1. wurtzite AlN with Mg on 12.5% of the cation sites and compensating vacancies on 4.17% of the N sites, stress-free, one quasi-random Al42Mg6N46 cell: r²SCAN static permittivity perpendicular to c (at fixed strain) 8.07, static permittivity along c (at fixed strain) 9.69
2. wurtzite GaN doped with 16.7% Sc on the cation sites, fully relaxed Ga40Sc8N48 supercell, one special quasi-random structure: GGA-PBEsol (remark: not checked against measurements) static permittivity perpendicular to c (at fixed strain) 10.70, static permittivity along c (at fixed strain) 12.37
3. zinc- and molybdenum-codoped wurtzite GaN, with 25% and 8.33% of cation sites occupied, respectively, fully relaxed Ga32Zn12Mo4N48 supercell, one special quasi-random structure: HSE (remark: not checked against measurements) static permittivity perpendicular to c (at fixed strain) 12.29, static permittivity along c (at fixed strain) 13.68
4. wurtzite GaN doped with 8.33% Gd on the cation sites, (0001) film, ε_xx = ε_yy = 0%, single SQS cell (Ga44Gd4N48): r2SCAN+rVV10 (remark: not checked against measurements) static permittivity perpendicular to c (at fixed strain) 10.22, static permittivity along c (at fixed strain) 11.61
5. strontium- and tin-codoped wurtzite GaN, with 4.17% and 4.17% of cation sites occupied, respectively, fully relaxed Ga44Sr2Sn2N48 supercell, one special quasi-random structure: HSE (remark: not checked against measurements) static permittivity perpendicular to c (at fixed strain) 9.69, static permittivity along c (at fixed strain) 10.90
6. Mg,O-codoped wurtzite AlN with 4.17% of the cation sites occupied by Mg and 4.17% of the anion sites by O, fully relaxed Al46Mg2N46O2 supercell, one special quasi-random structure: r²SCAN static permittivity perpendicular to c (at fixed strain) 7.73, static permittivity along c (at fixed strain) 9.23
7. wurtzite Al0.75Sc0.25N doped with 4.17% Y on the cation sites, fully relaxed Al34Sc12Y2N48 supercell, one special quasi-random structure: r2SCAN+rVV10 static permittivity perpendicular to c (at fixed strain) 9.40, static permittivity along c (at fixed strain) 12.47
8. wurtzite AlN with B on 16.7% of the cation sites, stress-free, one quasi-random Al40B8N48 cell: GGA-PBEsol static permittivity perpendicular to c (at fixed strain) 8.98, static permittivity along c (at fixed strain) 10.50
9. zinc- and titanium-codoped wurtzite GaN, with 25% and 25% of cation sites occupied, respectively, fully relaxed Ga24Zn12Ti12N48 supercell, one special quasi-random structure: GGA-PBEsol (remark: not checked against measurements) static permittivity perpendicular to c (at fixed strain) 12.87, static permittivity along c (at fixed strain) 14.84
10. Sc-doped wurtzite AlN with Sc on 50% of cation sites, confined to alternate (0001) planes, supercell of Al24Sc24N48, σ_ij = 0 for all components: r2SCAN+rVV10 static permittivity perpendicular to c (at fixed strain) 10.53, static permittivity along c (at fixed strain) 12.13
11. wurtzite AlN with Mg on 8.33% of the cation sites and Si on 8.33% of the cation sites, (0001) film at +3% biaxial strain, one quasi-random Al40Mg4Si4N48 cell: GGA-PBEsol (remark: not checked against measurements) static permittivity perpendicular to c (at fixed strain) 9.12, static permittivity along c (at fixed strain) 10.78
12. wz-ZnO with La and compensating vacancies on 4.17% and 2.08% of the cation lattice sites, respectively, fully relaxed Zn45La2O48 supercell, one special quasi-random structure: r²SCAN (remark: not checked against measurements) static permittivity perpendicular to c (at fixed strain) 10.68, static permittivity along c (at fixed strain) 10.94
13. wurtzite-phase ZnO with an uncompensated oxygen vacancy concentration of 4.17% of O sites, supercell of Zn48O46, σ_ij = 0 for all components: GGA-PBEsol (remark: not checked against measurements) static permittivity perpendicular to c (at fixed strain) 10.22, static permittivity along c (at fixed strain) 10.97
14. magnesium- and titanium-codoped wurtzite AlN, with 4.17% and 4.17% of cation sites occupied, respectively, fully relaxed Al44Mg2Ti2N48 supercell, one special quasi-random structure: r²SCAN static permittivity perpendicular to c (at fixed strain) 8.13, static permittivity along c (at fixed strain) 9.81
15. calcium- and germanium-codoped wurtzite GaN, with 8.33% and 8.33% of cation sites occupied, respectively, fully relaxed Ga40Ca4Ge4N48 supercell, one special quasi-random structure: HSE (remark: not checked against measurements) static permittivity perpendicular to c (at fixed strain) 9.74, static permittivity along c (at fixed strain) 10.76
16. wurtzite GaN doped with 33.3% Y on the cation sites, (0001) film, ε_xx = ε_yy = -1%, single SQS cell (Ga32Y16N48): r2SCAN+rVV10 (remark: not checked against measurements) static permittivity perpendicular to c (at fixed strain) 11.47, static permittivity along c (at fixed strain) 14.26
17. calcium- and hafnium-codoped wurtzite AlN, with 25% and 25% of cation sites occupied, respectively, fully relaxed Al24Ca12Hf12N48 supercell, one special quasi-random structure: HSE static permittivity perpendicular to c (at fixed strain) 10.23, static permittivity along c (at fixed strain) 14.26
18. zinc- and zirconium-codoped wurtzite GaN, with 25% and 25% of cation sites occupied, respectively, fully relaxed Ga24Zn12Zr12N48 supercell, one special quasi-random structure: r2SCAN+rVV10 (remark: not checked against measurements) static permittivity perpendicular to c (at fixed strain) 11.99, static permittivity along c (at fixed strain) 19.99
19. strontium- and zirconium-codoped wurtzite AlN, with 4.17% and 4.17% of cation sites occupied, respectively, fully relaxed Al44Sr2Zr2N48 supercell, one special quasi-random structure: r2SCAN+rVV10 static permittivity perpendicular to c (at fixed strain) 8.54, static permittivity along c (at fixed strain) 11.06
20. wurtzite BeO doped with 8.33% Zn on the cation sites, fully relaxed Be44Zn4O48 supercell, one special quasi-random structure: HSE (remark: not checked against measurements) static permittivity perpendicular to c (at fixed strain) 7.07, static permittivity along c (at fixed strain) 7.91, optical permittivity perpendicular to c 3.01, optical permittivity along c 3.06
21. wurtzite AlN with Mg on 25% of the cation sites and Ta on 12.5% of the cation sites, (0001) film at +1% biaxial strain, one quasi-random Al30Mg12Ta6N48 cell: r²SCAN (remark: not checked against measurements) static permittivity perpendicular to c (at fixed strain) 9.05, static permittivity along c (at fixed strain) 11.62
22. Hf,C-codoped wurtzite Al0.67Sc0.33N with 2.08% of the cation sites occupied by Hf and 2.08% of the anion sites by C, fully relaxed Al31Sc16HfCN47 supercell, one special quasi-random structure: r2SCAN+rVV10 static permittivity perpendicular to c (at fixed strain) 9.64, static permittivity along c (at fixed strain) 13.85
23. calcium- and hafnium-codoped wurtzite Al0.67Sc0.33N, with 2.08% and 2.08% of cation sites occupied, respectively, fully relaxed Al30Sc16HfCaN48 supercell, one special quasi-random structure: GGA-PBEsol static permittivity perpendicular to c (at fixed strain) 10.18, static permittivity along c (at fixed strain) 14.44
24. magnesium- and hafnium-codoped wurtzite AlN, with 16.7% and 16.7% of cation sites occupied, respectively, (0001) film, ε_xx = ε_yy = +3%, single SQS cell (Al32Mg8Hf8N48): GGA-PBEsol (remark: not checked against measurements) static permittivity perpendicular to c (at fixed strain) 9.94, static permittivity along c (at fixed strain) 16.02